Simulation summary

compound & case & functional & remark & result \\
\hline
homogeneous gas reaction Al(C$_2$H$_5$)$_3$ + F → Al(CH$_3$CH)(C$_2$H$_5$)$_2$ + HF (abstraction by F) & - & PBE0-D3(BJ)//ωB97X-D3(BJ) & the same calculation in ωB97M-V missed its lab check on activation energies; the saddle lies below the separated products & Δ‡H at 298 K (doublet PES, referenced to separated reactants) -199.1 kJ/mol \\
protonolysis reaction WF$_6$ + CH$_3$C(O)OH → W(CH$_3$C(O)O)F$_5$ + HF in the gas phase & - & CCSD(T)//ωB97X-D3(BJ) (ωB97X-V for some structures) & the same calculation in ωB97M-V missed its lab check on activation energies; its basis overbinds saddles with such heavy atoms, so the barrier is probably too low & activation enthalpy at 298 K relative to the separated reactants on the singlet surface 42.6 kJ/mol \\
protonolysis reaction Ru(OH)F$_4$(g) + H$_2$O(g) → Ru(OH)$_2$F$_3$(g) + HF(g) & - & PW6B95-D3(BJ)//ωB97X-D3(BJ) & the same calculation in ωB97M-V missed its lab check on activation energies; the saddle lies below the separated products & ΔH‡(298 K) from separated reactants on the quartet surface -48.2 kJ/mol \\
gas-phase oxygen transfer Rh(acac) + N2O → RhO(acac) + N2 & acac: acetylacetonate & ωB97M-V//ωB97X-D3(BJ) & this method missed its lab check on activation energies; a ground state's spin is unsure; a lower saddle may exist; a far lower saddle may exist & activation enthalpy at 298 K relative to the separated reactants on the triplet surface 13.6 kJ/mol \\
the gas-phase abstraction Ru(cymene)(tmm) + F → Ru(cyclo[C(CH(CH3)2)CHCHC(CH2)CHCH])(tmm) + HF & cymene: p-cymene, tmm: trimethylenemethane & PBE0-D3(BJ)//ωB97X-D3(BJ) & the same calculation in ωB97M-V missed its lab check on activation energies & Δ‡H at 298 K (doublet PES, referenced to separated reactants) -162.1 kJ/mol \\
gas-phase abstraction Nb(N(CH$_3$)$_2$)5 + H → Nb(CH$_3$NCH$_2$)(N(CH$_3$)$_2$)4 + H$_2$ & - & ωB97M-V//ωB97X-D3(BJ) & this method missed its lab check on activation energies & Δ‡H at 298 K (doublet PES, referenced to separated reactants) 9.7 kJ/mol \\
gas-phase ligand exchange between RuOF$_4$ and SiH$_2$Cl$_2$ to form RuH(O)F$_3$ and SiHCl$_2$F & - & r2SCAN-D4//ωB97X-D3(BJ) & not checked against measurements & activation enthalpy at 298 K relative to the separated reactants on the singlet surface 36.0 kJ/mol \\
the gas-phase abstraction RhH(CO)4 + F → Rh(CO)4 + HF & - & PBE0-D3(BJ)//ωB97X-D3(BJ) & the same calculation in ωB97M-V missed its lab check on activation energies & Δ‡H at 298 K (doublet PES, referenced to separated reactants) -106.6 kJ/mol \\
protonolysis reaction Hf(CH$_3$O)$_3$F(g) + CH$_3$OH(g) → Hf(CH$_3$O)$_4$(g) + HF(g) & - & PBE0-D3(BJ)//ωB97X-D3(BJ) & the same calculation in ωB97M-V missed its lab check on activation energies; the saddle lies below the separated products & activation enthalpy at 298 K relative to the separated reactants on the singlet surface 2.0 kJ/mol \\
protonolysis reaction AlF$_3$ + CH$_3$C(O)OH → Al(CH$_3$C(O)O)F$_2$ + HF in the gas phase & - & PW6B95-D3(BJ)//ωB97X-D3(BJ) & the same calculation in ωB97M-V missed its lab check on activation energies; the saddle lies below the separated products & activation enthalpy at 298 K relative to the separated reactants on the singlet surface -58.2 kJ/mol \\
gas-phase protolysis TiH(CH3)Cp2 + H2 → TiH2Cp2 + CH4 & - & r2SCAN-D4//ωB97X-D3(BJ) & the same calculation in ωB97M-V missed its lab check on activation energies; part of the path wasn't followed, so the barrier may be higher & activation enthalpy at 298 K relative to the separated reactants on the singlet surface 23.3 kJ/mol \\
gas-phase ligand exchange between TiH$_3$Cl and SiH$_4$ to form TiH$_4$ and SiH$_3$Cl & - & r2SCAN-D4//ωB97X-D3(BJ) & not checked against measurements; the saddle lies below the separated products & activation enthalpy at 298 K relative to the separated reactants on the singlet surface 86.9 kJ/mol \\
the gas-phase reaction Hf(CH3CH(CH3)O)4 + SiH3NHSiH3 → Hf(CH3CH(CH3)O)3(N(SiH3)2) + CH3CH(CH3)OH & second reactant: a molecular model of an imide bridge; surface modeled: silicon nitride & PBE0-D3(BJ)//ωB97X-D3(BJ) & not checked against measurements; the saddle lies below the separated products & activation enthalpy at 298 K relative to the separated reactants on the singlet surface -8.2 kJ/mol \\
gas-phase protolysis Pt(CH3)CpI2 + HI → PtCpI3 + CH4 & - & PBE0-D3(BJ)//ωB97X-D3(BJ) & the same calculation in ωB97M-V missed its lab check on activation energies & activation enthalpy at 298 K relative to the separated reactants on the singlet surface 121.9 kJ/mol \\
homogeneous gas reaction RuOF$_4$ + H$_2$S → Ru(OH)(SH)F$_4$ (addition route) & - & ωB97M-V//ωB97X-D3(BJ) & not checked against measurements; spin-contaminated; a far lower saddle may exist & activation enthalpy at 298 K relative to the separated reactants on the singlet surface 141.5 kJ/mol \\
the gas-phase protolysis W(OH)Cl5 + H2O → W(OH)2Cl4 + HCl & - & CCSD(T)//ωB97X-D3(BJ) & the same calculation in ωB97M-V missed its lab check on activation energies; its basis overbinds saddles with such heavy atoms, so the barrier is probably too low & activation enthalpy at 298 K relative to the separated reactants on the singlet surface 63.0 kJ/mol \\